Computed values

Q: What does HSE06 on r2SCAN geometries give for a Ga atom (bonded to 4 O at 1.81 to 1.90 Å) in amorphous phase of InGaZnO$_4$ (270 K/ps quench) (defect-free, quenched sample 6) (remark: such values missed their lab check; a learned potential made the glass)?
A: The C_Q (e²qQ/h) of ⁷¹Ga is -12.7 MHz.

Task: estimate the HSE06 on r2SCAN geometries result for a Ga atom (with a share of the trapped electrons; neighbours O at 1.85, 1.92 and 1.97 Å; nearest metal Ga at 2.41 Å; 2.47 Å from the defect) at interstitial H (charge -1; as a hydroxyl; nearest metals Ga at 2.4 Å, Ga at 2.5 Å, Ga at 2.5 Å, Ga at 2.6 Å and Ga at 2.9 Å) in amorphous Ga2O3 (remark: such values missed their lab check; a learned potential made the glass; metals trap two of the electrons, and in HSE06 such forms are almost never as stable as charge +1).
Answer: C_Q (e²qQ/h) of ⁷¹Ga -31.3 MHz and quadrupolar asymmetry parameter η$_Q$ 0.70